With HSE06 on r2SCAN geometries, we obtain for an In atom (with a share of the trapped electrons; neighbours O at 2.07, 2.12 and 2.21 Å; nearest metal Ga at 2.58 Å; 1.93 Å from the defect) at an O vacancy holding one H (charge -1; as H on metal; the missing O was bonded to 2 In and 2 Ga; nearest metals In at 1.9 Å, Ga at 1.9 Å, Ga at 2.1 Å, In at 2.6 Å and Ga at 3.5 Å) in a-InGaO (In:Ga = 2:1) (remark: such values missed their lab check, which had only other elements; a learned potential made the glass; metals trap two of the electrons, and in HSE06 such forms are almost never as stable as charge +1) a ¹¹⁵In C_Q of -452 MHz and an EFG asymmetry parameter η of 0.31.